According to r2SCAN, Hf6PdRhCo2Cu2Al6 (P-6) has a mixing energy relative to Hf3RhCoCuAl3 and Hf3PdCoCuAl3 in the P-6 structure of 0.109 meV atom⁻¹.